Computed values

ZrTaSi4 (space group F222) was studied in DFT-PBE, where its density of states within about 0.2 eV of the Fermi level equals 0.219 states/eV per atom. Within DFT (LDA), ScLiBr₄ (space group Cmmm) is found to have a hole mass (harmonic mean over directions) of 1.174 m_e. InGaBi2 (space group R3m) was studied in TPSS, where its theoretical band gap equals 0.0 eV. Ca3NAs (space group Pm-3m) (on the lattice of Ca3NP) was studied in DFT-PBE, where its theoretical band gap equals 0.7 eV. Within DFT-PBE, Ni₂Pt₄Ge₃ (space group Amm2) is found to have a density of states within about 0.2 eV of the Fermi level of 0.292 states/eV per atom. Within DFT-PBE, a sheet of Bi₂SeTe₂ (+1% uniaxial strain in its plane, at right angles to a shortest lattice vector) is found to have an electron effective mass of 0.10 electron masses. MnNiCl2I2 (space group Cm) was studied in rev-vdW-DF2, where its magnetic moment equals 1.2 μB per atom. Within WC, CsCoCl₃ (cesium cobalt trichloride) (space group R3̄m) (on the lattice of CsMnCl3) (remark: doubtful) is found to have a density of states within about 0.4 eV of the Fermi level of 0.565 states/eV per atom and a spin polarisation near the Fermi level of -87.55 %. Ti₂N (dititanium nitride) (space group P4₂/mnm) (on the lattice of Zr2N) was studied in DFT-PBEsol, where its mean distance to the nearest neighbour equals 2.187 Å and its mean distance from the Ti site to its 3 nearest neighbours equals 2.237 Å. Within PET-MAD-S 1.6+D3(BJ) (machine-learned potential), AlInO₃ (space group R3c) (+1.5% biaxial strain in the (11-20) plane) is found to have an energy relative to the unstrained cell of 4.876 meV/atom and a mean in-plane stress, positive in tension of 5.041 GPa. Ga3Al3P5As (space group P3m1) was studied in DFT-PBEsol, where its volume equals 21 Å³ per atom. Within PBE+D3(BJ), Ag₄Cs₂Cl₄IBr (space group Pm) is found to have a theoretical band gap of 2.4 eV.